DFT results

single Co atom adsorbed at a close-packed step of Pd(100); DFT (PBEsol); distance to the closest Pd atom at the foot of the step 2.40 angstrom; Bader atomic charge at the step foot 0.44 e; absolute value of the Hirshfeld magnetic moment at the step's foot 2.32 μB